Simulation summary

- magnesium at the Σ3 (111) coherent twin boundary with a [1-10] tilt axis in fcc aluminum, 1.21 solute atoms per nm²: RPBE (remark: the same calculation in r2SCAN missed its lab check; the solute's site lies off the boundary plane) segregation energy from its most stable site in bulk Al (negative if bound) (most stable site) -0.03 eV